{"compound": "orthorhombic HfMo2Si4Zr3", "space_group": "Immm", "method": "GGA-PBEsol", "density of states within about 0.4 eV of the Fermi energy [states/eV per atom]": 0.398, "energy per atom referenced to the Amm2 atomic arrangement [meV atom⁻¹]": 0.208}
{"compound": "cubic Fe7Ge6Zr4", "space_group": "Im-3m", "method": "GGA-PBEsol", "remark": "doubtful", "density of states within about 0.4 eV of the Fermi energy [states/eV per atom]": 0.774, "spin polarization P close to the Fermi level [%]": -32.24, "maximum spin magnetic moment on a single atom [Bohr magnetons]": 1.072}
{"compound": "rhombohedral Ba2LaO6Ta", "space_group": "R-3", "system": "-1.5% biaxial strain parallel to (11-20)", "method": "HSE06", "cell volume per atom [Å^3/atom]": 15.8}
{"compound": "monoclinic Ge3Ni6Sc4Sn", "space_group": "Pm", "system": "P = 4.5 GPa", "method": "mBEEF", "density of states within about 0.4 eV of the Fermi energy [states/eV per atom]": 0.612}
{"compound": "tetragonal Bi4CuPd3Sr2", "space_group": "P-4m2", "method": "GGA-PBEsol", "lowest q = 0 optical phonon frequency ν_opt (minus sign if imaginary) [1/cm]": -37.08}
{"compound": "orthorhombic AgW2", "space_group": "Fmmm", "method": "PET-OMAD-S (machine-learned potential)", "ΔHf [eV per atom]": 0.38}
{"compound": "MgMnRhPt", "space_group": "F-43m", "method": "GGA-PBEsol", "remark": "without LO-TO splitting", "top zone-centre optical mode [1/cm]": 321}
{"compound": "tetragonal NiPd4Ru4", "space_group": "I4/mmm", "system": "+3% strain applied along the [001] axis", "method": "TASK", "density of states within about 0.2 eV of the Fermi energy [states/eV per atom]": 1.415}
{"compound": "tetragonal Co2IrPd2", "space_group": "P4/n", "method": "PBEsol+DMFT", "calculated VBM–CBM gap [eV]": 0.00}
{"compound": "orthorhombic AuNi2Pt2Sc", "space_group": "Imm2", "system": "+0.8% biaxial strain parallel to (001)", "method": "HSE06", "density of states within about 0.2 eV of the Fermi energy [states/eV per atom]": 0.423, "elastic strain energy [meV atom⁻¹]": 1.678, "mean in-plane stress σ∥ (positive = tensile) [GPa]": 2.260}
{"compound": "trigonal Ga6NP2Sb3", "space_group": "P3m1", "method": "GGA-PBEsol", "calculated VBM–CBM gap [eV]": 0.00}
{"compound": "tetragonal MnTiW2", "space_group": "P4/nmm", "method": "SevenNet-l3i5 (machine-learned potential)", "ΔHf [eV per atom]": -0.19}
{"compound": "cubic Be5Fe", "space_group": "F-43m", "system": "+3% uniaxial deformation along [001], cell otherwise fixed", "method": "HSE06", "density of states within about 0.2 eV of the Fermi energy [states/eV per atom]": 0.165, "spin polarization P close to the Fermi level [%]": -44.74, "maximum spin magnetic moment on a single atom [Bohr magnetons]": 2.546}
{"compound": "tetragonal BaPbSe3", "space_group": "I4/mcm", "method": "HSE06", "calculated VBM–CBM gap [eV]": 0.00}
{"compound": "tetragonal HfIn4TiZr4", "space_group": "P4/m", "method": "HSE06", "cell volume per atom [Å^3/atom]": 22.5}
{"compound": "rhombohedral As4Co4SeTe3", "space_group": "R3", "system": "using the Ir4As4Te3Se cell parameters", "method": "HSE06", "remark": "doubtful", "effective mass of electrons [m_0]": 1.22}